Computed values

HSE06 predicts that an O-site vacancy in rhombohedral AlLaO3 (most stable configuration of each charge state) (remark: rough, as the host's stress is far from linear; not checked against measurements) has a rate of change with pressure of E_T − E_V for the (+2/+1) level of -6 meV/GPa and a pressure dependence of the (+2/+1) level depth below E_C, d(E_C − E_T)/dP of -3 meV/GPa.